At the HSE06 level, the N–S complex (N(O)–S(O)) in monoclinic HfO2 in P2_1/c (remark: N_O–S_O(+7) has rearranged away from the named sites; N_O–S_O(+7) may not be converged; a level of N_O–S_O may be missing) shows a metastable charge-state transition level (7+/6+) referenced to the VBM of 2.30 eV and a metastable charge-state transition level (7+/6+) under the CBM of 3.39 eV.